LaMn3Ti4O12 (Im-3)
functional: r²SCAN+U
ΔE_f: -3.00 eV atom⁻¹

AgNiO2 (P21/m)
functional: r²SCAN
ΔE_f: -0.71 eV atom⁻¹

Ca16Si3Sb2Te7 (P1)
functional: r²SCAN
ΔE_f: -1.31 eV atom⁻¹

LaNiGe (P4/nmm)
functional: r²SCAN
ΔE_f: -0.71 eV atom⁻¹

Al3SbTe2Se (Pc)
functional: r²SCAN+rVV10
ΔE_f: -0.55 eV atom⁻¹

CsAg2Te2 (I4/mmm)
functional: r²SCAN
ΔE_f: -0.51 eV atom⁻¹

PdGaOsAsTe2 (P21/c)
functional: rev-vdW-DF2
ΔE_f: -0.26 eV atom⁻¹

BaSrAsF (P21/c)
functional: HSE06+D3
ΔE_f: -2.38 eV atom⁻¹

Sc3PdAl2 (Fd-3m)
functional: r²SCAN
ΔE_f: -0.63 eV atom⁻¹

LiPt4CuZnAl (P4/mmm)
functional: PBEsol
ΔE_f: -0.63 eV atom⁻¹

SmTiO2N (Pmc21)
functional: r²SCANh
ΔE_f: -3.02 eV atom⁻¹

Rb2KGaO(O2)2 (P-1)
functional: r²SCAN
ΔE_f: -1.35 eV atom⁻¹

CaHg2O2 (C2/m)
functional: r²SCAN
ΔE_f: -1.51 eV atom⁻¹

Cr9Si2O15(CH3)2(BO3) (P-1)
functional: r²SCAN+U+rVV10
ΔE_f: -1.97 eV atom⁻¹

GdBiV5O14(AsO4) (C2)
functional: r²SCAN
ΔE_f: -2.36 eV atom⁻¹

pyrochroite Mn(OH)2
functional: r²SCAN+U+rVV10
ΔE_f: -1.47 eV atom⁻¹
observed: formation enthalpy = -695.4 kJ/mol (298 K, precipitated)